Calculated properties

When thiophene adsorbed on Co(0001), with a full layer of H in fcc hollows (coverage 1.19 per nm², reacted: C4H6S (with H2 from the surface, on Co)) is calculated with rev-vdW-DF2 (remark: not checked against measurements; other products may be lower), the E_ads for reactive adsorption from the gas phase (negative if exothermic) is -0.53 eV.
We ran rev-vdW-DF2 on an adlayer of CH3 on Al-terminated γ-TiAl(110) (1.37 nm² cell) (remark: not checked against measurements; the surface itself rearranges; at best metastable in rev-vdW-DF2; may be far too high, as forms that rebuild the surface were set aside) and found that its mean adsorption energy (per adsorbate, negative for favorable adsorption) at a surface density of 12.4 nm⁻² is -1.72 eV.